Calculated properties

| compound | symmetry | theory | remark | result |
|---|---|---|---|---|
| TiSn2SSe5 | P3m1 | r²SCAN+rVV10 | - | lowest Γ-point phonon frequency excluding acoustic modes (imaginary reported as negative) 19.27 cm⁻¹ |
| tetragonal HfZr3W4N4 | #107 | DFT (r2SCAN) | - | computed band gap 0.0 eV |
| trigonal Hf3SSeTe4 | #156 | SevenNet-0 (machine-learned potential) | doubtful: it includes the strain energy of another functional's geometry | E_f -1.0 eV/atom |
| tetragonal HfNi2Si2 | #139 | DFT (r2SCAN) | - | average DOS within approximately ±0.2 eV of the Fermi level 0.496 states/eV per atom |